Calculated properties

HSE06 on r²SCAN+rVV10 geometries gives Hf$_{0.5}$Zr$_{0.5}$O$_2$ (polar orthorhombic Pca2₁) doped with Al on 6.25% of the cation sublattice and charge-balanced by vacancies on 1.56% of O sites ((111)-oriented film at 0% epitaxial strain, biaxial, one Hf$_{15}$Zr$_{15}$Al$_2$O$_{63}$ special quasirandom structure, uniform switching through the t-phase) (remark: the tetragonal structure is distorted) a calculated band gap (at the transition state) of 5.19 eV. DFT-HSE06 predicts that wurtzite AlN with Sc on 16.7% of the cation sites, with the dopants filling adjacent basal planes in turn (stress-free, Al40Sc8N48 cell) (remark: this method missed its lab check) has a calculated band gap (counting any defect levels) of 4.92 eV. HSE06 on r²SCAN+rVV10 geometries gives C-substituted Pca2₁ HfO$_2$, 3.12% of cation sites (fully relaxed, one Hf$_{31}$CO$_{64}$ SQS, uniform shift-across (SA) switching path through Pbcm, O passing through the cation planes) a calculated band gap (at the transition state) of 4.96 eV. HSE06 on r²SCAN+rVV10 geometries predicts that In-doped layered hexagonal Ga$_{0.75}$Sc$_{0.25}$N (16.7% of cation sites, layers held flat) (zero pressure, one Ga$_{28}$Sc$_{12}$In$_8$N$_{48}$ SQS) (remark: this method missed its lab check) has a calculated band gap (counting any defect levels) of 2.40 eV.